{"formula": "cubic Cr3Ge", "sg": "Pm-3n, No. 223", "xc": "GAM", "DOS near EF (about ±0.4 eV) [states/eV per atom]": 0.790}
{"formula": "Pd20Te7", "sg": "R-3", "case": "Cd substituting for Pd (site 3 of 4), 1 in 20", "xc": "HSE06", "DOS near EF (about ±0.4 eV) [states/eV per atom]": 0.331}